First-principles data

Task: estimate the PBEsol result for the band of the Si-O stretch of OH bonded to Si (3 modes per cell) at the reacting site after the step O-HfCl3* + MeNH2 → O-HfCl2(NHMe)* + HCl (earlier: HfCl4 binds at O-H and loses Cl as HCl) on SiO2(101) (α-cristobalite, 4.9 single silanols/nm²) (1.6 nm² supercell) (remark: such values missed their lab check in r2SCAN+rVV10; another conformer than in r2SCAN+rVV10; the product may have lower forms).
Answer: mean harmonic wavenumber weighted by IR intensity 956 cm^-1

Q: What does PBEsol on HSE06 geometries give for C on O's site next to Nb on Hf's site in monoclinic HfO2 (P21/c) (charge -2, spin 1/2, on the O site with 4 Hf at a mean 2.20 Å, about C1 symmetry, nucleus: Hf with 6 O at 2.08 to 2.29 Å and 1 C at 2.17 Å, 3.88 Å from the atom with the most spin) (remark: hardly checked against measurements for such a metal; the isotropic part lacks core polarization)?
A: The ¹⁷⁷Hf isotropic hyperfine parameter a_iso is 13.6 MHz and the axial part (A∥ − A_iso)/2 of the ¹⁷⁷Hf hyperfine tensor is 0.78 MHz.